Q: What does ωB97X-D3(BJ) give for the transition state of the gas-phase ligand exchange IrCl(CO)3 + SiH3N(CH3)2 → Ir(N(CH3)2)(CO)3 + SiH3Cl (singlet path)?
A: The r(Ir–Cl) for the bond being broken is 3.21 Å, the Mayer bond index of the breaking Ir···Cl bond is 0.07, the r(Si–N) for the bond being broken is 2.85 Å, the Mayer bond index of the breaking Si···N bond is 0.11, the interatomic distance R(Ir-N) of the incipient bond is 2.02 Å and the Mayer bond order of the developing iridium–nitrogen bond is 0.59.

Task: estimate the DFT-LDA result for Pca2₁ HfO$_{2}$ with 12.5% La on cation sites and 6.25% F on anion sites (stress-free, one quasi-random Hf28La4O60F4 cell) (remark: not checked against measurements).
Answer: B$_{VRH}$ 218 GPa and modulus of rigidity (Hill average) 99 GPa

Q: What does hybrid DFT (HSE06) give for Be on Ga's site next to F on O's site in beta-Ga2O3 (C2/m) (charge +1, spin 1/2, on the Ga site with 4 O at a mean 1.84 Å and the O site with 3 Ga at a mean 1.91 Å, about C1 symmetry, nucleus: Ga with 6 O at 1.91 to 2.13 Å, 2.13 Å from the atom with the most spin) (remark: the isotropic part lacks core polarization)?
A: The smallest-magnitude principal value of the ⁶⁹Ga hyperfine tensor is -32.4 MHz, the intermediate-magnitude principal value of the ⁶⁹Ga hyperfine tensor is -32.6 MHz and the largest-magnitude principal value of the ⁶⁹Ga hyperfine tensor is -33.6 MHz.

Q: What does LAK on r2SCAN geometries give for an O atom (bonded to 1 In, 1 Ga and 2 Zn; 2.85 Å from the defect) at an O vacancy holding one H (charge +1; as H on metal; the missing O was bonded to 2 In and 1 Ga; nearest metals In at 1.9 Å, In at 2.1 Å, Ga at 2.8 Å, Zn at 3.3 Å and Ga at 3.4 Å) in amorphous In-Ga-Zn oxide (In:Ga:Zn = 1:3:2) (remark: such values missed their lab check; a learned potential made the glass)?
A: The ¹⁷O C_Q is -1.96 MHz.

Task: estimate the PBEsol on r2SCAN+rVV10 geometries result for rock-salt MgO with 8 Cd for Mg in 16 formula units (one quasi-random cell, stress-free, space group P1, pseudocubic axes a ≤ b ≤ c) (remark: not checked against measurements).
Answer: average Born effective charge of O along the a axis -2.23 e, mean Born charge of oxygen in the b direction -2.23 e and mean O Born charge Z* parallel to the c axis -2.23 e

Task: estimate the DFT-LDA result for tetragonal P42/nmc Hf$_{0.5}$Zr$_{0.5}$O$_{2}$ with Ba substituting 3.12% of the cation sites and charge-compensating vacancies on 1.56% of the O sites (clamped to the polar phase's (001) plane at -2% biaxial strain, in its own lowest orientation, one quasi-random Zr16Hf15BaO63 cell) (remark: the same calculation in r2SCAN+rVV10 missed its lab check; the tetragonal cell is distorted, and is tetragonal only on average).
Answer: energy relative to the polar orthorhombic Pca2_1 film 25.0 meV per formula unit

Q: What does RPBE at r2SCAN's lattice give for the $\mathrm{W_{Hf}}$–$\mathrm{H_{i}}$ complex in monoclinic hafnium oxide (charge 0, C1 symmetry)?
A: The H-W bond distance at the defect site is 1.665 Å.

Q: What does r2SCAN-D4//ωB97X-D3(BJ) give for the product complex of the gas-phase ligand exchange WO2Cl2 + Ga(CH3)3 → WO2(CH3)Cl + Ga(CH3)2Cl (singlet) (remark: not checked against measurements)?
A: The ΔH_298 with respect to the isolated reactants is -115.5 kJ mol⁻¹.

Q: What does LAK with a full core hole on r2SCAN geometries give for an O atom (neighbours Ga at 1.77 Å (which has 4 O), In at 2.01 Å (5 O)) in a-InGaO (In:Ga = 1:2) (defect-free, quenched sample 4, 1 eV broadening, energy scale calibrated to ZnO's measured peak) (remark: not checked against measurements; a learned potential made the glass)?
A: The absolute height of the 1st of 3 peaks in the oxygen K-edge absorption spectrum is 0.75 Mb, the oxygen K-edge photoabsorption cross section at peak 2 of 3 is 0.84 Mb and the oxygen K-edge X-ray absorption cross section at peak 3 of 3 is 0.47 Mb.

Task: estimate the HSE06 ΔSCF on r2SCAN geometries result for a Ga atom (neighbours O at 1.82, 1.84, 1.85 and 1.85 Å; nearest metal Ga at 2.94 Å; 2.8 Å from the defect) at interstitial H (charge +1; as a hydroxyl; nearest metals Ga at 2.4 Å, Zn at 2.7 Å, Ga at 2.8 Å, Zn at 2.8 Å and Ga at 3.4 Å) in a-GaZnO (Ga:Zn = 1:1) (remark: not checked against measurements; a learned potential made the glass; without the cell's charged background, about 0.2 eV higher per unit of positive charge).
Answer: Ga 2p core-level binding energy shift relative to the Ga average in the defect-free film 0.28 eV

Q: What does PBEsol on r2SCAN geometries give for Rh diffusing by the vacancy mechanism in TaC (tantalum carbide) (Fm$\bar{3}$m, no. 225) (on Ta's site, paired with a vacancy of Ta) (remark: the same calculation in r2SCAN missed its lab check)?
A: The activation energy for diffusion with a frozen-in vacancy concentration is 4.53 eV.

Q: What does optB86b-vdW on r2SCAN geometries give for Na migration by the interstitial mechanism in NbB2 (P6/mmm) (remark: not checked against measurements)?
A: The migration barrier within the (001) plane is 0.83 eV, the migration barrier in all three dimensions is 1.57 eV, the highest saddle-point energy along the Na diffusion path relative to bulk Na is 12.14 eV, the energy of the true interstitial relative to the lowest-energy configuration, in which it occupies a host site is 0.47 eV and the interstitial migration energy E$_{m}$ along a path that never takes a substitutional site is 0.37 eV.

Task: estimate the HSE06 on r2SCAN geometries result for an O atom (bonded to 1 In and 2 Ga; 3.41 Å from the defect) at an O vacancy holding one H (charge +1; as H on metal; the missing O was bonded to 1 In, 1 Ga and 1 Zn; nearest metals Ga at 1.7 Å, In at 2.0 Å, Zn at 3.2 Å, Ga at 3.2 Å and In at 3.7 Å) in amorphous InGaZnO_x (In/Ga/Zn molar ratio 3/2/1) (remark: such values missed their lab check; a learned potential made the glass; includes a lasting rearrangement of the glass).
Answer: ¹⁷O C_Q 4.25 MHz

Task: estimate the harmonic transition-state theory on optB88-vdW//rev-vdW-DF2 result for the dissociation of adsorbed SiH$_{4}$ to adsorbed SiH$_{3}$ and H on Mo(110) with 1.7 preadsorbed acetylacetonate ligands per nm² (1.75 nm² cell, acac: acetylacetonate) (remark: the same calculation in rev-vdW-DF2 missed its lab check on clean surfaces' barriers; an adsorbed state may be short-lived; the search may have missed a lower arrangement of the layer; no saddle, as the path falls straight to the products).
Answer: log10 k$_{b}$ (s⁻¹ per site, unit coverages) at 300 °C 6.8

Q: What does transition-state theory with Eckart tunneling on r2SCAN-D4//ωB97X-D3(BJ) give for the gas-phase abstraction Ir(EtCp)(CO)2 + OH → Ir(cyclo[C(CHCH$_{3}$)CHCHCHCH])(CO)$_{2}$ + H$_{2}$O (remark: not checked against measurements; overstated, as the saddle lies below the reactants)?
A: The base-10 logarithm of the limiting high-pressure rate constant k$_{∞}$ in cm³ molecule⁻¹ s⁻¹ at 100 °C is -9.3, the base-10 logarithm of the limiting high-pressure rate constant k$_{∞}$ in cm³ molecule⁻¹ s⁻¹ at 200 °C is -9.4, the base-10 logarithm of the limiting high-pressure rate constant k$_{∞}$ in cm³ molecule⁻¹ s⁻¹ at 300 °C is -9.7 and the base-10 logarithm of the limiting high-pressure rate constant k$_{∞}$ in cm³ molecule⁻¹ s⁻¹ at 400 °C is -10.1.

Task: estimate the rev-vdW-DF2//r2SCAN+rVV10 result for the reaction B(C2H5)3(g) → B(C2H5)2* + C2H5* (dissociative adsorption; B(C2H5)2 goes to the In adatom and C2H5 to the In rest atom) at an adatom and the nearest rest atom (bare In and bare In) on clean InN(0001)-2×2 with In adatoms (1.30 nm² cell) (remark: not checked against measurements; its electronic state is in doubt).
Answer: energy change on going from the separated reactants to the product 0.29 eV